DFT results

When the Mn_Rh defect in rhodium is calculated with PBEsol (remark: this method missed its lab check), the one third of the trace of the isotropic elastic dipole tensor, Tr(P)/3 (positive if the defect expands the lattice) is -2.6 eV.
We ran DD-r2SCAN on the (Ga_Si + As_Si) complex in silicon (ground-state configuration in each charge state) and found that its principal value of the isotropic elastic dipole tensor, P, for q = 0 (positive = expansive) is 3.0 eV.
When the Bᵢ defect in magnesium oxide (lowest-energy structure on the migration pathway) is calculated with r2SCAN (remark: not checked against measurements), the principal value of the isotropic elastic dipole tensor, P, for q = +3 and EF = E_VBM (positive = expansive) is 17.9 eV.
We ran RPBE on the In_Al defect in CsCl-type ruthenium aluminide (remark: not checked against measurements) and found that its one third of the trace of the isotropic elastic dipole tensor, Tr(P)/3 (positive if the defect expands the lattice) is 9.0 eV.
When the In_Al defect in B2 nickel monoaluminide is calculated with r2SCAN (remark: not checked against measurements), the one third of the trace of the isotropic elastic dipole tensor, Tr(P)/3 (positive if the defect expands the lattice) is 7.9 eV.
We ran PBEsol on the Heᵢ defect in 3C-silicon carbide (lowest-energy structure on the migration pathway) (remark: not checked against measurements) and found that its principal value of the isotropic elastic dipole tensor, P, for q = 0 (positive = expansive) is 5.2 eV.
We ran r2SCAN on the Mg_W defect in tungsten (remark: the same calculation in PBEsol missed its lab check) and found that its one third of the trace of the isotropic elastic dipole tensor, Tr(P)/3 (positive if the defect expands the lattice) is 0.7 eV.
When the Hf_Ti defect in titanium nitride is calculated with PBEsol (remark: not checked against measurements), the one third of the trace of the isotropic elastic dipole tensor, Tr(P)/3 (positive if the defect expands the lattice) is 9.3 eV.
When Ti on Ni's site in NiSi2 [Fm-3m] is calculated with r2SCAN (remark: not checked against measurements), the one third of the trace of the isotropic elastic dipole tensor, Tr(P)/3 (positive if the defect expands the lattice) is 13.3 eV.
When the Ir_Ag defect in silver is calculated with RPBE (remark: the same calculation in PBEsol missed its lab check), the one third of the trace of the isotropic elastic dipole tensor, Tr(P)/3 (positive if the defect expands the lattice) is -3.0 eV.
When the Wᵢ defect in germanium (lowest-energy structure on the migration pathway) is calculated with PBEsol (remark: a rival form or path lies close; the same calculation in r2SCAN missed its lab check), the principal value of the isotropic elastic dipole tensor, P, for q = 0 (positive = expansive) is 4.7 eV.
When the Mo_Sc defect in L12 scandium trialuminide is calculated with PBEsol (remark: not checked against measurements), the one third of the trace of the isotropic elastic dipole tensor, Tr(P)/3 (positive if the defect expands the lattice) is -5.7 eV.
When the Be_Pt defect in platinum is calculated with PBEsol (remark: this method missed its lab check), the one third of the trace of the isotropic elastic dipole tensor, Tr(P)/3 (positive if the defect expands the lattice) is -8.8 eV.
We ran DD-r2SCAN on the Ge_P defect in gallium phosphide (ground-state configuration in each charge state) (remark: not checked against measurements) and found that its principal value of the isotropic elastic dipole tensor, P, for q = -1 and EF = E_VBM (positive = expansive) is 3.2 eV.
When the Va_Al defect in aluminum (lowest-energy structure on the migration pathway) is calculated with r2SCAN (remark: the same calculation in PBEsol missed its lab check), the one third of the trace of the isotropic elastic dipole tensor, Tr(P)/3 (positive if the defect expands the lattice) is -2.4 eV.
When As on In's site in zinc-blende InP [F-43m] (in its lowest form at each charge) is calculated with DD-r2SCAN, the principal value of the isotropic elastic dipole tensor, P, for q = +2 and EF = E_VBM (positive = expansive) is -2.2 eV.
When the Co_Cu defect in copper is calculated with PBEsol (remark: this method missed its lab check), the one third of the trace of the isotropic elastic dipole tensor, Tr(P)/3 (positive if the defect expands the lattice) is -1.2 eV.
When the Mn_Zr defect in cubic zirconium nitride is calculated with r2SCAN (remark: not checked against measurements), the one third of the trace of the isotropic elastic dipole tensor, Tr(P)/3 (positive if the defect expands the lattice) is -3.1 eV.
When the Y_C defect in diamond (carbon) (ground-state configuration in each charge state) is calculated with HSE06, the principal value of the isotropic elastic dipole tensor, P, for q = -1 and EF = E_VBM (positive = expansive) is 50.5 eV.
We ran PBEsol on the Fe_Ni defect in nickel (remark: the same calculation in RPBE missed its lab check) and found that its one third of the trace of the isotropic elastic dipole tensor, Tr(P)/3 (positive if the defect expands the lattice) is 1.1 eV.
When Mg on Au's site in Au [Fm-3m] is calculated with RPBE (remark: the same calculation in PBEsol missed its lab check), the one third of the trace of the isotropic elastic dipole tensor, Tr(P)/3 (positive if the defect expands the lattice) is -0.5 eV.